Simulation summary

| compound | space group | system | method | remark | result |
|---|---|---|---|---|---|
| hexagonal Ir1 Lu1 | #194 | - | DFT (r2SCAN) | - | density of states within about 0.2 eV of the Fermi level 0.927 states/eV per atom; mean Fermi velocity 3.556 10⁵ m/s |
| HfMoV4 | F-43m | - | TM | - | density of states within about 0.2 eV of the Fermi level 1.637 states/eV per atom |
| orthorhombic N3 Ti4 | #65 | -2.25% [010] uniaxial strain, lateral dimensions fixed | HSEsol | - | density of states within about 0.2 eV of the Fermi level 0.361 states/eV per atom; energy relative to the unstrained cell 8.087 meV/atom; uniaxial stress, positive in tension -11.44 GPa |
| orthorhombic Ag1 Ti1 | #51 | under biaxial strain of +2.4% in the (010) plane | LAK | - | density of states within about 0.2 eV of the Fermi level 0.669 states/eV per atom; mean Fermi velocity 4.058 10⁵ m/s; spin polarisation near the Fermi level 3.72 %; largest spin moment on one atom 1.048 μB |
| tetragonal Al1 Pd1 Rh1 Zn1 | #99 | +3% [110] uniaxial strain, lateral dimensions fixed | MS2 | - | density of states within about 0.2 eV of the Fermi level 0.283 states/eV per atom; mean Fermi velocity 6.198 10⁵ m/s |
| cubic Sn2 Zn1 | #225 | - | DFT-PBEsol | doubtful: the k-mesh, or the interpolation on it, may be too coarse | density of states within about 0.2 eV of the Fermi level 0.182 states/eV per atom; mean Fermi velocity 6.635 10⁵ m/s |
| AuInSn | F-43m | - | DFT (r2SCAN) | - | density of states within about 0.2 eV of the Fermi level 0.319 states/eV per atom; mean Fermi velocity 11.30 10⁵ m/s; shear modulus (Hill average) 16.87 GPa; Young's modulus (Hill average) 46.99 GPa; elastic constant C11 96.80 GPa; elastic constant C12 61.16 GPa |
| orthorhombic Cu1 La2 Si1 | #38 | - | hybrid DFT (HSE06) | - | density of states within about 0.2 eV of the Fermi level 0.909 states/eV per atom; mean Fermi velocity 2.461 10⁵ m/s |